Crystal	Symmetry	System	Theory	Remark	Result
La6Sb3Se2S	C2/m, no. 12	+1.5% uniaxial deformation along [010]	GGA-PBEsol	-	density of states within about 0.4 eV of the Fermi level 0.468 states/eV per atom; energy relative to the unstrained cell 3.285 meV/atom; uniaxial stress, positive in tension 2.237 GPa
CoMn3	Pm-3m, no. 221	-	r2SCAN meta-GGA	doubtful	density of states within about 0.4 eV of the Fermi level 1.290 states/eV per atom
SrP	C2/m, no. 12	-	HSE06 hybrid DFT	-	density of states within about 0.4 eV of the Fermi level 0.365 states/eV per atom
IrRu3Sc2	R-3m, no. 166	-	r2SCAN meta-GGA	-	density of states within about 0.4 eV of the Fermi level 0.910 states/eV per atom
PbSnCo	Ima2, no. 46	-	HISS	-	density of states within about 0.4 eV of the Fermi level 0.359 states/eV per atom; highest zone-centre vibration of the computed cell 199.1 cm⁻¹
Pt2Sc2MgLi	P-1, no. 2	-	r²SCAN+SOC	-	density of states within about 0.4 eV of the Fermi level 0.551 states/eV per atom; energy of mixing from MgScPt and LiScPt in the Cmcm structure -0.514 meV/atom
Sn5GeSi3C3	Cm, no. 8	biaxially strained by +1% in the (010) plane	HSE06 hybrid DFT	-	density of states within about 0.4 eV of the Fermi level 0.058 states/eV per atom; energy relative to the unstrained cell 2.574 meV/atom; mean in-plane stress, positive in tension 2.004 GPa
Ba3Se	R-3m, no. 166	-	HSE06 hybrid DFT	-	density of states within about 0.4 eV of the Fermi level 1.015 states/eV per atom
GaAlCu4S6	Cm, no. 8	biaxially strained by +2.4% in the (001) plane	GGA-PBEsol	-	density of states within about 0.4 eV of the Fermi level 0.509 states/eV per atom; energy relative to the unstrained cell 9.792 meV/atom; mean in-plane stress, positive in tension 3.656 GPa
Co3Mo	I4/mmm, no. 139	-	DFT-LDA	-	density of states within about 0.4 eV of the Fermi level 1.273 states/eV per atom; spin polarisation near the Fermi level -9.08 %; largest spin moment on one atom 0.598 μB
NiSc2In2	Fmmm, no. 69	-	GGA-PBEsol	-	density of states within about 0.4 eV of the Fermi level 0.817 states/eV per atom; highest zone-centre vibration of the computed cell 230.3 cm⁻¹
ordered Zr3Sn0.5Si0.5	Pm-3, no. 200	-	r²SCAN+SOC	-	density of states within about 0.4 eV of the Fermi level 1.181 states/eV per atom
Ni2PtCoN	P4/mmm, no. 123	-	r²SCAN-L	not the ground state	density of states within about 0.4 eV of the Fermi level 1.327 states/eV per atom; spin polarisation near the Fermi level -1.56 %; largest spin moment on one atom 1.431 μB
Si5C	P-6m2, no. 187	-2% uniaxial deformation along [1-100]	SCAN	-	density of states within about 0.4 eV of the Fermi level 0.109 states/eV per atom
antiperovskite La3InN	Pm-3m	-	rMS-RPBEl	-	density of states within about 0.4 eV of the Fermi level 0.516 states/eV per atom
TiZrN	Cmmm, no. 65	-	HSE06 hybrid DFT	-	density of states within about 0.4 eV of the Fermi level 0.384 states/eV per atom; highest zone-centre vibration of the computed cell 594.1 cm⁻¹; energy of mixing from Zr2N and Ti2N in the Pnnm structure 41.11 meV/atom
A15 SnTa3	-	-	r2SCAN meta-GGA	-	density of states within about 0.4 eV of the Fermi level 0.958 states/eV per atom; highest zone-centre vibration of the computed cell 200.6 cm⁻¹
Ni9SnMn2	P-3m1, no. 164	-	HSE06 hybrid DFT	-	density of states within about 0.4 eV of the Fermi level 0.261 states/eV per atom; spin polarisation near the Fermi level -16.37 %; largest spin moment on one atom 4.001 μB
Rh5CoNb2	I4/mmm, no. 139	-	r2SCAN meta-GGA	-	density of states within about 0.4 eV of the Fermi level 0.647 states/eV per atom; highest zone-centre vibration of the computed cell 263.9 cm⁻¹; energy of mixing from NbRh3 and NbCo3 in the Pm-3m structure 20.75 meV/atom
4Hb-tantalum(IV) sulfide	-	-	HSE03	-	density of states within about 0.4 eV of the Fermi level 0.459 states/eV per atom
YRhC2	C2	-	rev-vdW-DF2	-	density of states within about 0.4 eV of the Fermi level 0.224 states/eV per atom
Pd9Ag2Au	P-3m1	-	GGA-PBEsol	-	density of states within about 0.4 eV of the Fermi level 1.098 states/eV per atom; shear modulus (Hill average) 55.29 GPa; Young's modulus (Hill average) 151.0 GPa; highest zone-centre vibration of the computed cell 218.4 cm⁻¹; energy of mixing from Pd3Ag and Pd3Au in the Pm-3m structure -3.019 meV/atom; Poisson's ratio (Hill average) 0.365
SnLa4Se2S	I4/mmm, no. 139	-	r²SCAN+D3(BJ)	-	density of states within about 0.4 eV of the Fermi level 0.442 states/eV per atom; energy of mixing from La4SnSe3 and La4SnS3 in the I4/mmm structure 0.860 meV/atom
Pt2Mo2Se7Te	P3m1, no. 156	-	PBEsol+SOC	-	density of states within about 0.4 eV of the Fermi level 0.535 states/eV per atom